Calculated properties

Q: What does PBEsol give for WTa2SiC4 (P3m1) ((0001) biaxial strain, ε = -0.8%)?
A: The volume is 12.6 Å3/atom.

Task: estimate the PET-OMat-S (machine-learned potential) result for GaAl2N3 (I-4m2) (at 1.5 GPa).
Answer: volume 10.9 Å3/atom

Task: estimate the r2SCAN result for Al3InAs2Sb2 (R3m) ((0001) biaxial strain, ε = -3%).
Answer: computed bandgap energy 0.86 eV

Task: estimate the r2SCAN result for Sn2Mn2InLi (Imma) (remark: doubtful).
Answer: spin polarisation near the Fermi level -13.16 %